At the SevenNet-0 (machine-learned potential) level, Pb substituting for Si (Pb_Si) (site 1 of 9) in ordered Sn0.0625Ge0.375Si0.5625 in Pm (1/18 substitution) shows a substitution energy of 1.34 eV.